First-principles data

wurtzite ZnO alloyed with Ca at 25% of the cation sites, (0001) film, equibiaxial strain +1%, one SQS realization, cell contents Zn36Ca12O48 / r²SCAN+rVV10 / mean Born effective charge of Zn (perpendicular to c) 2.06 e / mean Born effective charge of Zn (along c) 2.05 e / mean Born effective charge of Ca (perpendicular to c) 2.24 e / mean Born effective charge of Ca (along c) 2.36 e / mean Born effective charge of O (perpendicular to c) -2.10 e / mean Born effective charge of O (along c) -2.13 e
wurtzite ZnO alloyed with Sr at 33.3% of the cation sites, fully relaxed, single Zn32Sr16O48 SQS / r²SCAN+rVV10 / mean Born effective charge of Zn (perpendicular to c) 2.03 e / mean Born effective charge of Zn (along c) 2.03 e / mean Born effective charge of Sr (perpendicular to c) 2.37 e / mean Born effective charge of Sr (along c) 2.44 e / mean Born effective charge of O (perpendicular to c) -2.15 e / mean Born effective charge of O (along c) -2.16 e
wurtzite ZnO with Mg on 50% of the cation sites, (0001) film at -3% biaxial strain, one quasi-random Zn24Mg24O48 cell / r²SCAN+rVV10 / mean Born effective charge of Zn (perpendicular to c) 1.93 e / mean Born effective charge of Zn (along c) 2.05 e / mean Born effective charge of Mg (perpendicular to c) 1.87 e / mean Born effective charge of Mg (along c) 1.92 e / mean Born effective charge of O (perpendicular to c) -1.90 e / mean Born effective charge of O (along c) -1.98 e
wurtzite ZnO with 4.17% Li and 4.17% In on the cation sublattice, fully relaxed, single Zn44Li2In2O48 SQS / r²SCAN+rVV10 / mean Born effective charge of Zn (perpendicular to c) 2.09 e / mean Born effective charge of Zn (along c) 2.13 e / mean Born effective charge of Li (perpendicular to c) 1.04 e / mean Born effective charge of Li (along c) 1.07 e / mean Born effective charge of In (perpendicular to c) 2.90 e / mean Born effective charge of In (along c) 3.01 e